Computed values

We ran RPBE on r2SCAN geometries on one impact of a neutral 25 eV Ar atom on Si(100)-(2×1), with one H on each dimer atom, after adding 2.5 HCl per nm² (incident along the normal, on a line that passes 0.89 Å from H 0.8 Å below the top and 0.40 Å from Si 2.1 Å below the top, slab at 0 K, at the moment of the greatest force on the projectile) (remark: not checked against measurements; one trajectory, not a mean) and found that its potential energy (relative to the slab at rest and the projectile far away) is 12.12 eV.

When one impact of a neutral 25 eV Ar atom on bare W(110) plus 14.2 F/nm² (normal incidence, aimed 0.1 Å from the highest atom (F), path passing 0.08 Å from F 1.6 Å above the top and 1.37 Å from W at the top, slab at 0 K, at peak force on the projectile) is calculated with r2SCAN+rVV10 on r2SCAN geometries (remark: not checked against measurements; one trajectory, not a mean), the potential energy (relative to the slab at rest and the projectile far away) is 10.63 eV.